Calculated properties

(010)-oriented NiW₂B₂ surface (space group Immm), 6.8 Å thick film
functional: MACE-MPA-0 (machine-learned potential)
γ_surf: 3.43 J/m2

(110)-oriented L10 NiFe surface (space group P4/mmm), 8.7 Å thick film
functional: DFT (LDA)
remark: doubtful: it includes the strain energy of another functional's geometry
γ_surf: 3.01 J/m2

(010)-oriented ordered MgS₀.₅Se₀.₅ surface (space group Pmmn), 10.6 Å thick film
functional: optB86b-vdW
remark: doubtful: it includes the strain energy of another functional's geometry
γ_surf: 0.56 J/m2

(101̄0)-oriented AlCu₃La₂ surface (space group P6₃/mmc), 14.4 Å thick film
functional: vdW-DF2
remark: doubtful: it includes the strain energy of another functional's geometry
γ_surf: 0.89 J/m2

(001)-oriented BeRbI₃ surface (space group C2/m), 6.0 Å thick film
functional: DFT-PBEsol
γ_surf: 0.04 J/m2

Au5In2 (space group C2/c), (100) surface, 13.1 Å film
functional: DFT-r2SCAN
remark: doubtful: it includes the strain energy of another functional's geometry
γ_surf: 0.76 J/m2

Y2CuAl3 (space group Cm), (010) surface, 8.9 Å film
functional: DFT-HSE06
remark: doubtful: it includes the strain energy of another functional's geometry
γ_surf: 1.38 J/m2

(110)-oriented Sc₅As₄Se surface (space group I4/m), 12.1 Å thick film
functional: BEEF-vdW
remark: doubtful: it includes the strain energy of another functional's geometry
γ_surf: 1.11 J/m2

ZnInAsSe (space group R3m), (11-20) surface, 12.5 Å film
functional: DFT-PBEsol
γ_surf: 0.43 J/m2

AuIn (space group P63/mmc), (10-10) surface, 7.4 Å film
functional: DFT-r2SCAN
γ_surf: 0.67 J/m2

SnHg3S4 (space group I-42m), (100) surface, 15.0 Å film
functional: PET-OMat-S (machine-learned potential)
γ_surf: 0.19 J/m2

(010)-oriented ordered Mg₀.₅Cd₀.₅S surface (space group Cm), 8.1 Å thick film
functional: PET-MAD-S 1.6 (machine-learned potential)
γ_surf: 0.56 J/m2

(101̄0)-oriented SnZn₃Y₄ surface (space group R3̄m), 5.8 Å thick film
functional: DFT-HSE06
remark: doubtful: it includes the strain energy of another functional's geometry
γ_surf: 1.21 J/m2

(110)-oriented La₅Ca surface (space group P4/mmm), 5.1 Å thick film
functional: r²SCAN+SOC
remark: doubtful: it includes the strain energy of another functional's geometry
γ_surf: 0.69 J/m2

CdHgZnTe3 (space group P3m1), (11-20) surface, 6.7 Å film
functional: DFT-PBEsol
γ_surf: 0.25 J/m2

TaRuRhGe (space group I-4m2), (100) surface, 8.0 Å film
functional: DFT-PBEsol
γ_surf: 2.55 J/m2

(110)-oriented CoV₁₀ surface (space group C2/m), 7.7 Å thick film
functional: DFT-r2SCAN
γ_surf: 3.02 J/m2

(110)-oriented AgMg₃Sr₄ surface (space group P4/mmm), 5.7 Å thick film
functional: DFT-HSE06
remark: doubtful: it includes the strain energy of another functional's geometry
γ_surf: 0.45 J/m2

(001)-oriented RhSbS surface (space group P2₁3), 6.0 Å thick film
functional: DFT-HSE06
γ_surf: 1.00 J/m2

(100)-oriented TlLi₂AsS₄ surface (space group I4̄2m), 13.2 Å thick film
functional: DFT-HSE06
γ_surf: 0.22 J/m2

(101)-oriented CuCsF₃ surface (space group P4/mbm), 10.0 Å thick film
functional: r²SCAN+D3(BJ)
remark: doubtful: it includes the strain energy of another functional's geometry
γ_surf: 0.47 J/m2

(112̄0)-oriented TiSi₂C₃ surface (space group P3m1), 4.7 Å thick film
functional: PET-MAD-S 1.6+D3(BJ) (machine-learned potential)
γ_surf: 2.70 J/m2

(010)-oriented Cu₂Ca₃O₅ surface (space group Immm), 3.8 Å thick film
functional: DFT-r2SCAN
γ_surf: 1.31 J/m2

(100)-oriented AuCo₂Zr₂ surface (space group P4/mbm), 6.9 Å thick film
functional: DFT-r2SCAN
γ_surf: 2.03 J/m2

(010)-oriented SnGeTe₃ surface (space group Ima2), 6.3 Å thick film
functional: MACE-MPA-0 (machine-learned potential)
γ_surf: 0.08 J/m2

TaRuO4 (space group I41md), (110) surface, 7.2 Å film
functional: DFT-HSE06
remark: doubtful: it includes the strain energy of another functional's geometry
γ_surf: 1.42 J/m2

(112̄0)-oriented ordered In₀.₇₅Ga₀.₂₅N surface (space group R3̄m), 4.8 Å thick film
functional: DFT-PBEsol
γ_surf: 1.77 J/m2

(100)-oriented PdCs₂H₄ surface (space group P4₂/mnm), 12.2 Å thick film
functional: MACE-MPA-0 (machine-learned potential)
γ_surf: 0.26 J/m2

(112̄0)-oriented Ru₅Mo₂ surface (space group R3̄m), 4.0 Å thick film
functional: PET-OMat-S (machine-learned potential)
γ_surf: 2.55 J/m2

(100)-oriented IrMnCaGe₂ surface (space group I4̄m2), 6.0 Å thick film
functional: DFT-HSE06
remark: doubtful: it includes the strain energy of another functional's geometry
γ_surf: 1.25 J/m2

(110)-oriented ZnCaBa surface (space group P4/nmm), 10.9 Å thick film
functional: HSEsol
remark: doubtful: it includes the strain energy of another functional's geometry
γ_surf: 0.47 J/m2

Pd4Ge (space group Cmmm), (100) surface, 8.0 Å film
functional: DFT-HSE06
remark: doubtful: it includes the strain energy of another functional's geometry
γ_surf: 1.21 J/m2